{"compound": "pristine Pt(111)", "system": "C atom (in C9H9O3Ru; bonded to O and Ru, and to Pt of the surface; one of 2 alike) of the adsorbed product of the step Ru(dmbd)(CO)3 → C9H9O3Ru* + H* (Ru(dmbd)(CO)3 dissociates at a C-H bond of one of the diene's methyls; dmbd = 2,3-dimethylbutadiene), coverage 0.94 per nm²", "method": "r2SCAN+rVV10", "remark": "the program warned about the relaxation's electronic state; the product may have lower forms", "C-O bond distance [angstrom]": 1.17, "C-Ru bond distance [angstrom]": 2.13, "C(adsorbate)-Pt(surface) bond distance [angstrom]": 1.97, "z coordinate relative to the highest non-hydrogen atom of the slab without adsorbate [angstrom]": 2.1}
{"compound": "α-quartz SiO2", "space_group": "P3221", "system": "C on O's site, charge +2, C1 symmetry", "method": "r2SCAN", "remark": "further local modes may be missing", "length of the defect's C-O bond [angstrom]": 1.272, "total magnetic moment (spin contribution) [Bohr magnetons]": 0}
{"compound": "pristine (-111) facet of m-HfO2", "system": "C atom (bonded to O and 2 C, and to O of the surface) of intact adsorbed acetylacetone (enol), coverage 0.76 per nm²", "method": "r2SCAN+rVV10", "remark": "at best metastable, as a reacted form is lower", "C-O bond distance [angstrom]": 1.46, "C-C bond length (min) [angstrom]": 1.51, "longest C-C bond distance [angstrom]": 1.53, "C(adsorbate)-O(surface) bond distance [angstrom]": 1.40, "z coordinate relative to the highest non-hydrogen atom of the slab without adsorbate [angstrom]": 1.1}
{"compound": "gaseous tricarbonyl(methylcyclopentadienyl)manganese (Mn(MeCp)(CO)3)", "system": "C atom (bonded to O and Mn; one of 3 alike), isolated molecule", "method": "r2SCAN+rVV10", "C-O bond distance [angstrom]": 1.15, "C-Mn bond distance [angstrom]": 1.77}
{"compound": "bare cubic TaN(100), distorted", "system": "C atom (in C3H5O2; bonded to 2 O and C) of reacted EtCOOH (split into C3H5O2 (on Ta) and H (on Ta)), coverage 0.65 per nm²", "method": "r2SCAN+rVV10", "remark": "the thin slab distorts; the surface is metastable, as it has a lower form; other products may be lower", "C-O bond distance [angstrom]": 1.27, "C–C bond length [angstrom]": 1.50, "z coordinate relative to the highest non-hydrogen atom of the slab without adsorbate [angstrom]": 2.1}
{"compound": "β-Ga2O3", "space_group": "C2/m", "system": "interstitial C, charge 0, at a 3-fold site of O, C1 symmetry", "method": "PBEsol at r2SCAN's lattice", "length of the defect's C-O bond [angstrom]": 1.258}
{"compound": "pristine W(110)", "system": "C atom (bonded to O, and to 4 W of the surface) of intact adsorbed CO, coverage 0.88 per nm²", "method": "r2SCAN+rVV10", "C-O bond distance [angstrom]": 1.26, "shortest adsorbate–surface C–W distance [angstrom]": 1.99, "longest C–W bond length to the surface [angstrom]": 2.70, "z coordinate relative to the highest non-hydrogen atom of the slab without adsorbate [angstrom]": 1.4}
{"compound": "gaseous tris(acetylacetonato)rhodium (Rh(acac)3)", "system": "C atom (bonded to O and 2 C; one of 6 alike), isolated molecule", "method": "r2SCAN+rVV10", "C-O bond distance [angstrom]": 1.27, "C-C bond length (min) [angstrom]": 1.40, "longest C-C bond distance [angstrom]": 1.50}
{"compound": "Ir(111), with a quarter layer of O in fcc hollows (2×2)", "system": "C atom (bonded to O and Mo, and to O of the surface) of intact adsorbed Mo(CO)6, coverage 0.98 per nm²", "method": "r2SCAN+rVV10", "remark": "partly dissociated, with a bond stretched by over 18%; at best metastable, as a reacted form is lower; a bond of the surface opens", "C-O bond distance [angstrom]": 1.21, "C-Mo bond distance [angstrom]": 2.19, "C(adsorbate)-O(surface) bond distance [angstrom]": 1.27, "z coordinate relative to the highest non-hydrogen atom of the slab without adsorbate [angstrom]": 1.5}
{"compound": "bare TiN (100) substrate", "system": "C atom (bonded to O and Ru, and to Ti of the surface) of intact adsorbed tricarbonyl(1,3-cyclohexadiene)ruthenium, coverage 0.86 per nm²", "method": "r2SCAN+rVV10", "C-O bond distance [angstrom]": 1.23, "C-Ru bond distance [angstrom]": 2.03, "C(adsorbate)-Ti(surface) bond distance [angstrom]": 2.15, "z coordinate relative to the highest non-hydrogen atom of the slab without adsorbate [angstrom]": 1.9}
{"compound": "α-Al2O3", "system": "complex of C incorporated on the Al sublattice and Ca incorporated on the Al sublattice (CAl–CaAl), charge -2, C1 symmetry", "method": "RPBE at r2SCAN's lattice", "minimum C-O bond distance at the defect site [angstrom]": 1.317}
{"compound": "bare Ru(0001)", "system": "C atom (in C5H7CuO2; bonded to O and 2 C; one of 2 alike) of the adsorbed product of the step Cu(acac)2 → Cu(acac)* + acac*, coverage 0.99 per nm²", "method": "r2SCAN+rVV10", "remark": "the product may have lower forms", "C-O bond distance [angstrom]": 1.26, "C-C bond length (min) [angstrom]": 1.43, "longest C-C bond distance [angstrom]": 1.50, "z coordinate relative to the highest non-hydrogen atom of the slab without adsorbate [angstrom]": 3.0}
{"compound": "bare RuAl(110)", "system": "C atom (in CO; bonded to O, and to 2 Ru and Al of the surface) of reacted Mo(CO)6 (split into C5MoO5 (on Al and Ru) and CO (on Al and Ru)), coverage 1.00 per nm²", "method": "r2SCAN+rVV10", "remark": "other products may be lower", "C-O bond distance [angstrom]": 1.18, "shortest adsorbate–surface C–Ru distance [angstrom]": 1.97, "longest C–Ru bond length to the surface [angstrom]": 2.13, "C(adsorbate)-Al(surface) bond distance [angstrom]": 2.31, "z coordinate relative to the highest non-hydrogen atom of the slab without adsorbate [angstrom]": 1.5}
{"compound": "gaseous tris(acetylacetonato)aluminium (Al(acac)3)", "system": "C atom (bonded to O and 2 C; one of 6 alike), isolated molecule", "method": "r2SCAN+rVV10", "C-O bond distance [angstrom]": 1.27, "C-C bond length (min) [angstrom]": 1.40, "longest C-C bond distance [angstrom]": 1.50}
{"compound": "Mo(110)-(2×1)-O (θ = 1/2, 3-fold hollow sites)", "system": "C atom (in C8H8O2Ru; bonded to O and Ru, and to 3 Mo of the surface) of reacted tricarbonyl(1,3-cyclohexadiene)ruthenium (split into C8H8O2Ru (on Mo and O) and CO (on Mo)), coverage 0.89 per nm²", "method": "r2SCAN+rVV10", "remark": "other products may be lower", "C-O bond distance [angstrom]": 1.25, "C-Ru bond distance [angstrom]": 1.92, "shortest adsorbate–surface C–Mo distance [angstrom]": 2.14, "longest C–Mo bond length to the surface [angstrom]": 2.67, "z coordinate relative to the highest non-hydrogen atom of the slab without adsorbate [angstrom]": 0.6}
{"compound": "gaseous pentacarbonyliron (Fe(CO)5)", "system": "C atom (bonded to O and Fe; the lower in binding energy of 2 such; one of 3 alike), isolated molecule", "method": "r2SCAN+rVV10", "C-O bond distance [angstrom]": 1.14, "C-Fe bond distance [angstrom]": 1.79}
{"compound": "uncovered (111) face of CoSi2 with a terminal silicon–cobalt–silicon trilayer", "system": "C atom (in C2CoNO3; bonded to O and Co; one of 2 alike) of reacted Co(CO)3(NO) (split into C2CoNO3 (on Co and Si) and CO (on Co)), coverage 0.91 per nm²", "method": "r2SCAN+rVV10", "remark": "other products may be lower", "C-O bond distance [angstrom]": 1.14, "C-Co bond distance [angstrom]": 1.76, "z coordinate relative to the highest non-hydrogen atom of the slab without adsorbate [angstrom]": 2.5}
{"compound": "clean Si(100)-p(2×2) with buckled dimers", "system": "C atom (bonded to O and 2 C, and to Si of the surface) of intact adsorbed acetylacetone (enol), coverage 0.85 per nm²", "method": "r2SCAN+rVV10", "remark": "at best metastable, as a reacted form is lower", "C-O bond distance [angstrom]": 1.45, "C-C bond length (min) [angstrom]": 1.50, "longest C-C bond distance [angstrom]": 1.52, "C(adsorbate)-Si(surface) bond distance [angstrom]": 1.95, "z coordinate relative to the highest non-hydrogen atom of the slab without adsorbate [angstrom]": 1.6}
{"compound": "β-Si3N4 (0001) facet functionalized with NH2 at 6.0/nm² and NH at 6.0/nm²", "system": "C atom (in C8H10O2Ru; bonded to O and Ru; one of 2 alike) of the adsorbed product of the step Ru(dmbd)(CO)3 → Ru(dmbd)(CO)2* + CO (dmbd = 2,3-dimethylbutadiene), coverage 0.67 per nm²", "method": "r2SCAN+rVV10", "remark": "the product may have lower forms", "C-O bond distance [angstrom]": 1.16, "C-Ru bond distance [angstrom]": 1.87, "z coordinate relative to the highest non-hydrogen atom of the slab without adsorbate [angstrom]": 2.1}
{"compound": "bare NiSi(010), in the setting Pnma, whose b is the shortest axis", "system": "C atom (bonded to O and Mo, and to Ni of the surface) of intact adsorbed Mo(CO)6, coverage 0.89 per nm²", "method": "r2SCAN+rVV10", "remark": "the thin slab distorts; the surface is metastable, as it has a lower form; at best metastable, as a reacted form is lower; a bond of the surface opens", "C-O bond distance [angstrom]": 1.26, "C-Mo bond distance [angstrom]": 2.13, "C(adsorbate)-Ni(surface) bond distance [angstrom]": 1.84, "z coordinate relative to the highest non-hydrogen atom of the slab without adsorbate [angstrom]": 1.5}
{"compound": "gaseous dicarbonyl(cyclopentadienyl)cobalt (CoCp(CO)2)", "system": "C atom (bonded to O and Co; one of 2 alike), isolated molecule", "method": "r2SCAN+rVV10", "C-O bond distance [angstrom]": 1.15, "C-Co bond distance [angstrom]": 1.71}
{"compound": "bare Co(0001)", "system": "C atom (bonded to O and Mo; one of 3 alike) of intact adsorbed Mo(CO)6, coverage 1.19 per nm²", "method": "r2SCAN+rVV10", "remark": "at best metastable, as a reacted form is lower", "C-O bond distance [angstrom]": 1.14, "C-Mo bond distance [angstrom]": 2.02, "z coordinate relative to the highest non-hydrogen atom of the slab without adsorbate [angstrom]": 3.5}
{"compound": "gaseous tetrakis(tert-butoxo)hafnium (Hf(OtBu)4)", "system": "C atom (bonded to O and 3 C; one of 4 alike), isolated molecule", "method": "r2SCAN+rVV10", "C-O bond distance [angstrom]": 1.41, "C–C bond length [angstrom]": 1.53}
{"compound": "bare Ta(110)", "system": "C atom (in C8H10O2Ru; bonded to O and Ru, and to 3 Ta of the surface; one of 2 alike) of the adsorbed product of the step Ru(dmbd)(CO)3 → Ru(dmbd)(CO)2* + CO* (dmbd = 2,3-dimethylbutadiene), coverage 0.81 per nm²", "method": "r2SCAN+rVV10", "remark": "the product may have lower forms", "C-O bond distance [angstrom]": 1.38, "C-Ru bond distance [angstrom]": 2.11, "shortest adsorbate–surface C–Ta distance [angstrom]": 2.13, "longest C–Ta bond length to the surface [angstrom]": 2.28, "z coordinate relative to the highest non-hydrogen atom of the slab without adsorbate [angstrom]": 1.4}